an N vacancy near the interface of SiO2 on GaN(1-100), 4.4 Å into the GaN from interface 1, at a site bonded to 4 Ga
functional: TASK
remark: one site in one model; the same calculation in HSE06 missed its lab check
Hubbard U of the defect level, U_eff, with q = +2 as the middle charge state: -0.12 eV
Hubbard U of the defect level, U_eff, with q = +1 as the middle charge state: 2.64 eV
Hubbard U of the defect level, U_eff, with q = 0 as the middle charge state: 0.11 eV

substitutional Ga on the Si site near the interface of Si3N4 on the polar faces of Al0.25Ga0.75N, within amorphous Si3N4, 4.0 Å from interface 1 (Al0.25Ga0.75N (0001), metal face, against Si3N4), 4 N neighbours at the site
functional: HSE06 hybrid DFT
remark: one site in one model; its rebonding leaves an atom further out short of a bond; involves a charge at which the stack's own anions bond to each other; this method missed its lab check
Hubbard U of the defect level, U_eff, with q = 0 as the middle charge state: -0.01 eV

silicon vacancy near the interface of SiO2 with the (001) surface of relaxed Si0.75Ge0.25, 1.2 Å into the Si0.75Ge0.25 from interface 1, at a site bonded to 1 Ge + 1 O + 2 Si
functional: TASK
remark: one site in one model; includes a wider rearrangement of the stack; the carrier is trapped on other atoms nearby; its rebonding leaves an atom further out short of a bond; the same calculation in HSE06 missed its lab check
Hubbard U of the defect level, U_eff, with q = +1 as the middle charge state: 1.73 eV

regular Si atom (as a self-trapping site) near the interface of SiO2 on Si3N4, distance to interface 1 = 2.4 Å, in a-Si3N4, N coordination number 4
functional: r2SCAN meta-GGA
remark: one site in one model; the same calculation in HSE06 missed its lab check
Hubbard U of the defect level, U_eff, with q = -1 as the middle charge state: 0.97 eV

interstitial O atom in the vicinity of the a-Al2O3/a-InGa3Zn2O8 interface, 0.2 Å from interface 1 in a-InGa3Zn2O8, bonded to 1 O for q = +2 and to 2 Ga + 2 Zn for q = -2
functional: HSE06 hybrid DFT
remark: one site in one model; includes a wider rearrangement of the stack; the defect moves or rebonds away from this site; this method missed its lab check
Hubbard U of the defect level, U_eff, with q = +1 as the middle charge state: 0.52 eV

interstitial H near the interface of Hf0.5Zr0.5O2/SiO2 on Si(001), 2.3 Å into the amorphous Hf0.5Zr0.5O2 from interface 2, the first interface of SiO2 with Hf0.5Zr0.5O2, bonded to 1 O at charge +1, bonded to 2 Hf at charge -1
functional: HSE06 hybrid DFT
remark: one site in one model; includes a wider rearrangement of the stack; the H stays a proton, with its electrons on the stack's own atoms; not converged with the cell's size; this method missed its lab check
Hubbard U of the defect level, U_eff, with q = 0 as the middle charge state: -1.70 eV

interstitial C near the interface of Al2O3 on 4H-SiC(0001), 1.0 Å into the amorphous Al2O3 from interface 1, the Si face, (0001), of 4H-SiC against Al2O3, bonded to 1 O + 1 Si at charge +2, bonded to 1 Al + 1 H + 1 O + 1 Si at charge -2
functional: HISS
remark: one site in one model; includes a wider rearrangement of the stack; the defect moves or rebonds away from this site; not converged with the cell's size; the same calculation in HSE06 missed its lab check
Hubbard U of the defect level, U_eff, with q = -1 as the middle charge state: 0.81 eV

O vacancy near the interface of orthorhombic Hf0.5Zr0.5O2(100) on amorphous Al2O3, distance from interface 2 into o-Hf0.5Zr0.5O2: 2.8 Å, site bonded to 2 hafnium and 2 zirconium atoms
functional: HSE06 hybrid DFT
remark: one site in one model; this method missed its lab check
Hubbard U of the defect level, U_eff, with q = +1 as the middle charge state: 0.10 eV
Hubbard U of the defect level, U_eff, with q = 0 as the middle charge state: 1.25 eV
Hubbard U of the defect level, U_eff, with q = -1 as the middle charge state: 0.29 eV